First-principles data

- Hf2SBr2 (P6_3/mmc, hexagonal), (0001)-oriented surface: r²SCAN+D4 work function 3.0 eV
- LaCoSi2 (Cmcm, orthorhombic), (131)-oriented surface: DFT-r2SCAN work function 3.5 eV
- Mn2CuGa (I4/mmm, tetragonal), (112)-oriented surface: DFT-r2SCAN work function 4.5 eV
- LuCoC (P2_1/c, monoclinic), (101)-oriented surface, no spin: DFT-r2SCAN work function 3.1 eV
- NbMoAs2 (P2_1/m, monoclinic), (210)-oriented surface: DFT-r2SCAN work function 4.4 eV
- iron ditelluride (FeTe2) (Pa-3, cubic), (110)-oriented surface: DFT-r2SCAN work function 5.0 eV
- Fe2AlB2 MAB phase, (111)-oriented surface: DFT-PBEsol work function 5.0 eV
- PtZnSi (F-43m), (110) surface: DFT-r2SCAN work function 4.7 eV
- NaIn3 (Pm-3m), (111) surface: DFT-r2SCAN work function 3.5 eV
- Cr4TcMn5H10 (P4/m), (210) surface: DFT-r2SCAN work function 4.0 eV
- Cr2Ga (P-3m1, trigonal), (01-11)-oriented surface: r²SCAN+rVV10 work function 4.5 eV
- fluorite-type AuGa2, (331)-oriented surface: DFT-r2SCAN work function 4.4 eV
- tungsten tetraboride (WB4) (P6_3/mmc, hexagonal), (10-10)-oriented surface: DFT-r2SCAN work function 5.4 eV
- Sc4C3 (I-43d, cubic), (100)-oriented surface: r²SCAN+rVV10 work function 2.7 eV